Simulation summary

La4Th (No. 139) / linear response in PBEsol / electron-phonon coupling parameter λel-ph: 1.67
NaRaAu (No. 63) / linear response in PBEsol / electron-phonon coupling parameter λel-ph: 0.32
petříčekite (CuSe2) / linear response in PBEsol / electron-phonon coupling parameter λel-ph: 0.49
Th2Al (No. 140) / linear response in PBEsol / electron-phonon coupling parameter λel-ph: 0.56
ZrBeSi (No. 194) / linear response in r²SCAN / electron-phonon coupling parameter λel-ph: 0.10
La2Au2Cd (No. 127) / linear response in PBEsol / electron-phonon coupling parameter λel-ph: 0.53
SrZn2Al2 (I4/mmm) / linear response in r²SCAN / electron-phonon coupling parameter λel-ph: 0.34
LiTiSi (No. 129) / linear response in PBEsol / electron-phonon coupling parameter λel-ph: 0.28
CaAg2Tl (Pmma) / linear response in PBEsol / electron-phonon coupling parameter λel-ph: 0.40
CaBeSi (No. 187) / linear response in r²SCAN / electron-phonon coupling parameter λel-ph: 0.39
B2 LuCd / linear response in PBEsol / electron-phonon coupling parameter λel-ph: 0.31
cubic Laves phase CaPt2 / linear response in r²SCAN / electron-phonon coupling parameter λel-ph: 0.49
TiAl3-type Pd3Tl (I4/mmm) / linear response in PBEsol / electron-phonon coupling parameter λel-ph: 0.12
LiTi2S4 (C2/m) / linear response in PBEsol / electron-phonon coupling parameter λel-ph: 0.38
Ca2TlPb (No. 225) / linear response in PBEsol / electron-phonon coupling parameter λel-ph: 0.49
YGe3 (Cmcm) / linear response in PBEsol / electron-phonon coupling parameter λel-ph: 0.56
antiperovskite La3AlN / linear response in PBEsol / electron-phonon coupling parameter λel-ph: 0.40
fluorite-type YH2 / linear response in r²SCAN / electron-phonon coupling parameter λel-ph: 0.30
Sn2AsSe (No. 166) / linear response in PBEsol / electron-phonon coupling parameter λel-ph: 1.18
Rh2H3 (P-4m2) / linear response in PBEsol / electron-phonon coupling parameter λel-ph: 0.51
TaNb6Bi (No. 200) / linear response in PBEsol / electron-phonon coupling parameter λel-ph: 0.36
SrCu (No. 194) / linear response in PBEsol / electron-phonon coupling parameter λel-ph: 0.15
LiGe2P2 (No. 166) / linear response in PBEsol / electron-phonon coupling parameter λel-ph: 0.57
ThCr2Si2-type YIr2Si2 / linear response in r²SCAN / electron-phonon coupling parameter λel-ph: 0.34
Zr3CdAl (No. 65) / linear response in r²SCAN / electron-phonon coupling parameter λel-ph: 0.79
BaPtAg3 (No. 107) / linear response in PBEsol / electron-phonon coupling parameter λel-ph: 0.22
TaCdPbSb (No. 129) / linear response in PBEsol / electron-phonon coupling parameter λel-ph: 0.63
RaAcAu3Pb (No. 156) / linear response in PBEsol / electron-phonon coupling parameter λel-ph: 0.44
Ca2AgGa (No. 225) / linear response in PBEsol / electron-phonon coupling parameter λel-ph: 0.45
NaSrBe2Ge2 (No. 194) / linear response in PBEsol / electron-phonon coupling parameter λel-ph: 0.48
Na2AgPb (No. 216) / linear response in PBEsol / electron-phonon coupling parameter λel-ph: 0.40
ScIr2Si2 (I4/mmm) / linear response in PBEsol / electron-phonon coupling parameter λel-ph: 0.35